Computed values

crystal; symmetry; theory; calculated band gap [eV]
Pd1 Rh2 Si1; Pnma; r²SCAN; 0.0